Simulation summary

When Sn(NMe2)4 adsorbed on bare Co(0001) (coverage 0.68 per nm², reacted: split into SnC6H18N3 (on Co) and C2H6N (on Co), 1 Sn-N bond opened) is calculated with vdW-DF2 (remark: the same calculation in r2SCAN+rVV10 missed its lab check; other products may be lower), the reactive adsorption energy E<sub>ads</sub> vs. gas-phase adsorbate (more negative = stronger binding) is -2.45 eV.
When a nearest-neighbor C<sub>i</sub>–H<sub>i</sub> pair in Si (charge -1, C1 symmetry, local vibrational mode: the 4th highest of 6) is calculated with r2SCAN meta-GGA, the harmonic vibrational wavenumber is 827 1/cm and the harmonic wavenumber ν̃ with the defect's carbon-12 atom replaced by carbon-13 is 804 1/cm.